* Bi2STeI2, neutral S-on-Te antisite in a sheet, 36-atom cell, from the pure elements: DFT (r2SCAN) defect formation energy -0.31 eV
* Ti3TaCo8 (space group R3m), neutral Co vacancy (site 1 of 4), 36-atom cell, from the pure elements: PET-OMat-S (machine-learned potential) defect formation energy 1.66 eV
* tetragonal yttrium iron carbide (YFeC) (space group P4₂/mmc), neutral missing Y atom, 24-atom cell, from the pure elements: MACE-MPA-0 (machine-learned potential) defect formation energy 4.18 eV
* rhombohedral calcium magnesium selenide (Ca₄MgSe₅) (space group R3̄m), neutral antisite Mg on the Ca sublattice (site 2 of 2), 30-atom cell, from the pure elements: r²SCAN+D3(BJ) defect formation energy 1.94 eV
* cubic ZrFeF₆, neutral missing Fe atom, 32-atom cell, from the pure elements: r²SCAN-L (remark: doubtful: it includes the strain energy of another functional's geometry) defect formation energy 2.44 eV
* trigonal magnesium cadmium mercury telluride (Mg₃Cd₂HgTe₆) (space group P3m1), neutral antisite Cd on the Mg sublattice (site 3 of 3), 48-atom cell, from the pure elements: DFT (PBEsol) defect formation energy 0.89 eV
* orthorhombic Pd-Cu-In compound Pd₅CuIn₂ (space group Pbam), neutral N interstitial, 32-atom cell, from the pure elements: SG4 (remark: doubtful: it includes the strain energy of another functional's geometry) defect formation energy 1.81 eV
* trigonal FeRbO₆I (space group P312), neutral I self-interstitial, 27-atom cell, from the pure elements: DFT (PBEsol) (remark: doubtful) defect formation energy 2.32 eV